GLLB-SC predicts that periclase (MgO) has a theoretical band gap of 8.28 eV. As measured, it has a band gap of 7.8 eV (direct).
DFT-r2SCAN gives Pt2Si (I4/mmm) (at 7.5 GPa) a theoretical band gap of 0.00 eV.